According to r2SCAN, AgZnGa in C2/m, No. 12 has an atomic volume of 17.2 Å3/atom.

According to r2SCAN+U, CaCo₃Si₄O₁₂ in P1, No. 1 has a mean atoms-in-molecules (AIM) basin volume for Ca of 11.2 Å3, a mean atoms-in-molecules (AIM) basin volume for Co of 9.7 Å3, a mean atoms-in-molecules (AIM) basin volume for Si of 2.8 Å3 and a mean atoms-in-molecules (AIM) basin volume for O of 14.0 Å3.

At the r2SCAN level, Sr2Mg3Si4 in C2/m shows a resistivity × MFP, worst axis of 83.6 ×10⁻¹⁶ Ω m².

At the HSE06 level, BaHo₂S₄ in Pnma, No. 62 (remark: 4f levels left out) shows a theoretical E_g^dir of 2.58 eV.

According to r2SCAN, Ti2Ni2Pt in P4/mbm has an unscreened free-carrier plasma energy ħω_p of 3.32 eV, a lowest unscreened intraband plasma energy over electric-field directions of 2.31 eV, a lowest bulk plasmon energy of 11.54 eV, a percentage of solar radiation absorbed by an opaque slab of 42 %, a light transmittance τ_v of a 10 nm layer of 19 % and a hyperbolic spectral bandwidth Δ(ħω) of 0.00 eV.

According to r2SCAN, Ba₂Cu₃GaSn₄ in P4̄m2, No. 115 has an optical absorption per unit volume of a small spherical particle in water between 400 and 700 nm of 16 μm²/μm³ and an optical absorption per unit volume of a small spherical particle in water between 700 and 1350 nm of 7.7 μm²/μm³.

According to r2SCAN, ZrZnGe in P4/nmm, No. 129 has a mean interband ε″ (800–2500 nm) of 32.

At the r2SCAN+U level, U₂O₂Cl₅ in Cmmm, No. 65 shows an electron effective mass m* of 3.10 m0.

According to r2SCAN+rVV10, TlZnSnCl₅ in C2/c, No. 15 has a closest Zn–Cl contact distance of 2.27 Å, a closest Sn–Cl contact distance of 2.71 Å and a closest Tl–Cl contact distance of 3.04 Å.

At the r2SCAN level, HfNbFe₂ in P4/mmm, No. 123 shows a DOS at E_F of 0.68 per eV per atom.

At the r2SCAN+U level, ZnMn(SeO₄)₂ in I4̄m2, No. 119 shows a mean Mn spin moment together with the spin it induces in its surroundings of 5 μ_B.

At the r2SCAN+U level, Bi₃FeCr₂O₁₂ in C2/c, No. 15 shows a closest Cr–O contact distance of 1.62 Å, a closest Fe–O contact distance of 1.91 Å and a closest Bi–O contact distance of 2.18 Å.